Computed values

Vanadium (V, which isn't a vacancy) on Si's site next to interstitial C in 4H-SiC in P63mc (4H polytype, charge -1, on the Si site with 4 C at 1.88 to 1.89 Å and the C site with 4 Si at 1.89 Å, atom: V with 5 C at 1.63 to 2.47 Å, part of the defect) was studied in r2SCAN, where its V Bader charge q (ground state) equals 1.40 e.
Interstitial vanadium diffusion in NiSi2 in Fm-3m was studied in r2SCAN, where its QTAIM charge of V in the ground-state configuration equals 0.78 e, its m_V, lowest-energy state equals 0 Bohr magnetons, its relaxation volume in the lowest-energy state equals 7.8 Å^3, its shortest V–Si interatomic distance in the most stable configuration equals 2.43 angstrom and its shortest V–Ni interatomic distance in the most stable configuration equals 2.76 angstrom.